| crystal | symmetry | system | theory | remark | E_vac − E_CBM [eV] |
|---|---|---|---|---|---|
| C12H12BN8Tl(-111) surface | P-1 | N (out of C2N2H) termination above H (out of C2H), CH (out of CH2), C, H, H (out of CH2), 2 H, 2 C (out of C2H), C2NH (out of C2N2H) and N, from the bulk band edges | r2SCAN+rVV10 | - | 2.10 |
| Cd4MgTe5(001) surface | I-4m2 | a half layer of Cd termination above Te, Cd, Te, Cd, Te and Mg, from the bulk band edges | r2SCAN+rVV10 | - | 3.93 |
| GaAl7N8 | Cm | (001) surface, ending in GaAlN2 over Al2N2, from the bulk band edges | DFT-r2SCAN | - | 1.77 |
| SmCsSiS4(011) surface | P212121 | a half layer of S termination above a half layer of Sm, S, Si, a half layer of S and S, from the bulk band edges | DFT-HSE06 | 4f levels left out | 2.60 |
| In3Rb2(101) surface | I4/mmm | Rb termination above In, from the bulk band edges | DFT-HSE06 | - | 1.79 |
| TiSi2O6 | C2/c | (100) surface, ending in 2 O over Si, from the bulk band edges | DFT-HSE06 | - | 4.06 |
| Li4P2O8·4H2O(001) surface | P21/c | H (out of OH) termination above O (out of OH), O, H, H, H, O, PO, LiO, O, 2 Li, O, LiO, PO, O, H, H, H, O, OH, OH and O, from the bulk band edges | DFT-r2SCAN | - | 2.11 |
| strontium metaphosphate(001) surface | P21/c | Sr termination above O, from the bulk band edges | DFT-r2SCAN | - | -0.58 |